compound & symmetry & system & method & remark & result \\
\hline
tetragonal Zr₂Cd & I4/mmm & at the r2SCAN equilibrium geometry & r2SCAN meta-GGA & - & product ρλ of resistivity and mean free path (constant mean free path, along a) 11.4 ×10⁻¹⁶ Ω m²; product ρλ of resistivity and mean free path (constant mean free path, along c) 17.8 ×10⁻¹⁶ Ω m²; product ρλ of resistivity and mean free path (constant mean free path, from the conductivity's mean over directions) 13.0 ×10⁻¹⁶ Ω m² \\
triclinic Rh₃Ga₅ & P1̄ & relaxed using the r2SCAN functional, a the shortest axis and c the longest & r2SCAN + SOC & - & product ρλ of resistivity and mean free path (constant mean free path, from the conductivity's mean over directions) 47.7 ×10⁻¹⁶ Ω m² \\
cubic TiCr₂ & Fd3̄m & at the r2SCAN equilibrium geometry & DFT (PBEsol) & - & product ρλ of resistivity and mean free path (constant mean free path) 12.4 ×10⁻¹⁶ Ω m² \\
tetragonal YAu₂ & I4/mmm & - & LAK & not checked against measurements & product ρλ of resistivity and mean free path (constant mean free path, along a) 17.3 ×10⁻¹⁶ Ω m²; product ρλ of resistivity and mean free path (constant mean free path, along c) 13.1 ×10⁻¹⁶ Ω m²; product ρλ of resistivity and mean free path (constant mean free path, averaged over directions) 15.6 ×10⁻¹⁶ Ω m² \\
hexagonal Pt₂B & P6₃/mmc & at the r2SCAN equilibrium geometry & r2SCAN meta-GGA & the lattice has imaginary phonons at 295 K in one or more functionals & product ρλ of resistivity and mean free path (constant mean free path, along a) 8.18 ×10⁻¹⁶ Ω m²; product ρλ of resistivity and mean free path (constant mean free path, along c) 9.94 ×10⁻¹⁶ Ω m²; product ρλ of resistivity and mean free path (constant mean free path, from the conductivity's mean over directions) 8.70 ×10⁻¹⁶ Ω m² \\
Chevrel phase LiMo₆Se₈ & R3̄ & at the r2SCAN equilibrium geometry & r2SCAN meta-GGA & - & product ρλ of resistivity and mean free path (constant mean free path, along a) 42.1 ×10⁻¹⁶ Ω m²; product ρλ of resistivity and mean free path (constant mean free path, along c) 46.1 ×10⁻¹⁶ Ω m²; product ρλ of resistivity and mean free path (constant mean free path, from the conductivity's mean over directions) 43.3 ×10⁻¹⁶ Ω m² \\
orthorhombic LaPtSi₂ & Cmcm & geometry optimized at the r²SCAN level, axis convention c < a < b & LAK & - & product ρλ of resistivity and mean free path (constant mean free path, along a) 14.8 ×10⁻¹⁶ Ω m²; product ρλ of resistivity and mean free path (constant mean free path, along b) 28.9 ×10⁻¹⁶ Ω m²; product ρλ of resistivity and mean free path (constant mean free path, along c) 13.9 ×10⁻¹⁶ Ω m²; product ρλ of resistivity and mean free path (constant mean free path, from the conductivity's mean over directions) 17.2 ×10⁻¹⁶ Ω m² \\
cubic Mo₃Ni₂N & P4₁32 & at the r2SCAN equilibrium geometry & LAK & - & product ρλ of resistivity and mean free path (constant mean free path) 42.9 ×10⁻¹⁶ Ω m² \\
orthorhombic NbNiB₂ & Pnma & DFT-r2SCAN optimised structure, b_0 < a_0 < c_0 & r2SCAN + SOC & - & product ρλ of resistivity and mean free path (constant mean free path, along a) 15.3 ×10⁻¹⁶ Ω m²; product ρλ of resistivity and mean free path (constant mean free path, along b) 21.5 ×10⁻¹⁶ Ω m²; product ρλ of resistivity and mean free path (constant mean free path, along c) 48.1 ×10⁻¹⁶ Ω m²; product ρλ of resistivity and mean free path (constant mean free path, from the conductivity's mean over directions) 22.7 ×10⁻¹⁶ Ω m² \\
orthorhombic BaIrIn₄ & Pmma & r2SCAN-relaxed structure, b < c < a & HSE06 hybrid DFT & - & product ρλ of resistivity and mean free path (constant mean free path, along a) 30.0 ×10⁻¹⁶ Ω m²; product ρλ of resistivity and mean free path (constant mean free path, along b) 20.8 ×10⁻¹⁶ Ω m²; product ρλ of resistivity and mean free path (constant mean free path, along c) 38.8 ×10⁻¹⁶ Ω m²; product ρλ of resistivity and mean free path (constant mean free path, from the conductivity's mean over directions) 28.0 ×10⁻¹⁶ Ω m² \\
orthorhombic RhGe (rhodium germanide) & Pnma & DFT-r2SCAN optimised structure, b_0 < a_0 < c_0 & HSE06 hybrid DFT & - & product ρλ of resistivity and mean free path (constant mean free path, along a) 34.3 ×10⁻¹⁶ Ω m²; product ρλ of resistivity and mean free path (constant mean free path, along b) 7.68 ×10⁻¹⁶ Ω m²; product ρλ of resistivity and mean free path (constant mean free path, along c) 18.4 ×10⁻¹⁶ Ω m²; product ρλ of resistivity and mean free path (constant mean free path, from the conductivity's mean over directions) 14.0 ×10⁻¹⁶ Ω m² \\
LaMo6S8 & R-3 & r2SCAN structure & LAK & - & product ρλ of resistivity and mean free path (constant mean free path, along a) 89.2 ×10⁻¹⁶ Ω m²; product ρλ of resistivity and mean free path (constant mean free path, along c) 26.4 ×10⁻¹⁶ Ω m²; product ρλ of resistivity and mean free path (constant mean free path, from the conductivity's mean over directions) 49.7 ×10⁻¹⁶ Ω m² \\